DFT results

At the LAK with a full core hole on r2SCAN geometries level, an O atom (of a hydroxyl; neighbours In at 2.06 Å (which has 6 O), In at 2.42 Å (5 O); H at 0.983 Å; 0.98 Å from the defect) at interstitial H (charge +1; as a hydroxyl; nearest metals Ga at 2.4 Å, In at 2.6 Å, Zn at 2.9 Å, In at 3.1 Å and In at 3.2 Å) in amorphous mixed oxide of indium, gallium and zinc in the atomic proportions 5:1:6 (1 eV broadening, energy scale calibrated to ZnO's measured peak) (remark: such values missed their lab check; a learned potential made the glass) shows an onset energy of the oxygen K-edge NEXAFS spectrum at the 0.25 Mb level of 532.54 eV, an absorption-weighted mean photon energy ⟨E⟩ at the O K edge from 528 to 548 eV of 539.12 eV, an O K-edge NEXAFS peak position (1st of 4) of 533.7 eV, an energy position of oxygen K-edge XANES peak 2 of 4 of 536.5 eV, a photon energy at the 3rd of 4 O K-edge absorption maxima of 538.2 eV and an oxygen K-edge absorption peak energy (4th of 4 peaks) of 544.2 eV.
At the LAK with a full core hole on r2SCAN geometries level, an O atom (neighbours Zn at 1.88 Å (which has 4 O), In at 2.07 Å (5 O), In at 2.09 Å (6 O)) in amorphous mixed oxide of indium, gallium and zinc in the atomic proportions 2:3:1 (defect-free, quenched sample 4, 1 eV broadening, energy scale calibrated to ZnO's measured peak) (remark: such values missed their lab check; a learned potential made the glass) shows an onset energy of the oxygen K-edge NEXAFS spectrum at the 0.25 Mb level of 531.42 eV, an absorption-weighted mean photon energy ⟨E⟩ at the O K edge from 528 to 548 eV of 538.47 eV, an O K-edge NEXAFS peak position (1st of 4) of 533.4 eV, an energy position of oxygen K-edge XANES peak 2 of 4 of 536.6 eV, a photon energy at the 3rd of 4 O K-edge absorption maxima of 540.5 eV and an oxygen K-edge absorption peak energy (4th of 4 peaks) of 543.6 eV.
According to LAK with a full core hole on r2SCAN geometries, an O atom (neighbours Zn at 1.91 Å (which has 4 O), In at 2.10 Å (5 O), In at 2.19 Å (6 O)) in low-density amorphous structure of InGaZnO$_4$ at 4.75 grams per cubic centimetre (defect-free, quenched sample 6, 1 eV broadening, energy scale calibrated to ZnO's measured peak) (remark: such values missed their lab check; a learned potential made the glass) has an onset energy of the oxygen K-edge NEXAFS spectrum at the 0.25 Mb level of 531.10 eV, an absorption-weighted mean photon energy ⟨E⟩ at the O K edge from 528 to 548 eV of 538.22 eV, an O K-edge NEXAFS peak position (1st of 2) of 533.4 eV and an energy position of oxygen K-edge XANES peak 2 of 2 of 538.4 eV.
At the r2SCAN with half a core hole level, an O atom (neighbours Ga at 1.87 Å (which has 5 O), Zn at 1.89 Å (4 O), Zn at 1.91 Å (4 O)) in amorphous oxide of Ga and Zn in the atomic ratio 2:1 (defect-free, quenched sample 5, 1 eV broadening, energy scale calibrated to ZnO's measured peak) (remark: such values missed their lab check; a learned potential made the glass) shows an onset energy of the oxygen K-edge NEXAFS spectrum at the 0.25 Mb level of 532.13 eV, an absorption-weighted mean photon energy ⟨E⟩ at the O K edge from 528 to 548 eV of 539.22 eV, an O K-edge NEXAFS peak position (1st of 5) of 537.2 eV, an energy position of oxygen K-edge XANES peak 2 of 5 of 539.1 eV, a photon energy at the 3rd of 5 O K-edge absorption maxima of 542.6 eV and an oxygen K-edge absorption peak energy (4th of 5 peaks) of 544.7 eV.
According to r2SCAN with a full core hole, an O atom (neighbours Ga at 1.91 Å (which has 4 O), Ga at 1.92 Å (4 O), In at 2.24 Å (6 O), In at 2.26 Å (6 O)) in amorphous oxide of In and Ga in the atomic ratio 2:1 (defect-free, quenched sample 1, 1 eV broadening, energy scale calibrated to ZnO's measured peak) (remark: such values missed their lab check; a learned potential made the glass) has an onset energy of the oxygen K-edge NEXAFS spectrum at the 0.25 Mb level of 532.88 eV, an absorption-weighted mean photon energy ⟨E⟩ at the O K edge from 528 to 548 eV of 538.57 eV, an O K-edge NEXAFS peak position (1st of 3) of 534.4 eV, an energy position of oxygen K-edge XANES peak 2 of 3 of 536.7 eV and a photon energy at the 3rd of 3 O K-edge absorption maxima of 545.8 eV.
At the r2SCAN with half a core hole level, an O atom (neighbours Ga at 1.91 Å (which has 5 O), Ga at 1.92 Å (4 O), Ga at 1.96 Å (4 O); 2.16 Å from the defect) at an O vacancy (charge +2; the missing O was bonded to 3 Ga; nearest metals Ga at 1.9 Å, Ga at 2.4 Å, Ga at 2.7 Å, Ga at 3.0 Å and Ga at 3.2 Å) in am-Ga$_2$O$_3$ (1 eV broadening, energy scale calibrated to ZnO's measured peak) (remark: such values missed their lab check; a learned potential made the glass) shows an onset energy of the oxygen K-edge NEXAFS spectrum at the 0.25 Mb level of 532.84 eV, an absorption-weighted mean photon energy ⟨E⟩ at the O K edge from 528 to 548 eV of 538.88 eV, an O K-edge NEXAFS peak position (1st of 4) of 535.2 eV, an energy position of oxygen K-edge XANES peak 2 of 4 of 537.5 eV, a photon energy at the 3rd of 4 O K-edge absorption maxima of 541.3 eV and an oxygen K-edge absorption peak energy (4th of 4 peaks) of 545.9 eV.
At the r2SCAN with a full core hole level, an O atom (neighbours Ga at 1.81 Å (which has 4 O), Ga at 1.87 Å (6 O), Ga at 1.93 Å (5 O)) in amorphous oxide of In and Ga in the atomic ratio 1:2 (defect-free, quenched sample 2, 1 eV broadening, energy scale calibrated to ZnO's measured peak) (remark: such values missed their lab check; a learned potential made the glass) shows an onset energy of the oxygen K-edge NEXAFS spectrum at the 0.25 Mb level of 533.09 eV, an absorption-weighted mean photon energy ⟨E⟩ at the O K edge from 528 to 548 eV of 539.22 eV, an O K-edge NEXAFS peak position (1st of 2) of 535.4 eV and an energy position of oxygen K-edge XANES peak 2 of 2 of 543.5 eV.
According to r2SCAN with a full core hole, an O atom (of a hydroxyl; neighbours Ga at 2.00 Å (which has 5 O), Zn at 2.04 Å (4 O), In at 2.35 Å (6 O); H at 0.974 Å; 0.97 Å from the defect) at interstitial H (charge +1; as a hydroxyl; nearest metals Ga at 2.4 Å, In at 2.5 Å, Zn at 2.6 Å, Zn at 2.7 Å and In at 3.2 Å) in amorphous mixed oxide of indium, gallium and zinc in the atomic proportions 2:1:3 (1 eV broadening, energy scale calibrated to ZnO's measured peak) (remark: such values missed their lab check; a learned potential made the glass; includes a lasting rearrangement of the glass) has an onset energy of the oxygen K-edge NEXAFS spectrum at the 0.25 Mb level of 533.59 eV, an absorption-weighted mean photon energy ⟨E⟩ at the O K edge from 528 to 548 eV of 539.64 eV, an O K-edge NEXAFS peak position (1st of 3) of 535.7 eV, an energy position of oxygen K-edge XANES peak 2 of 3 of 539.1 eV and a photon energy at the 3rd of 3 O K-edge absorption maxima of 541.0 eV.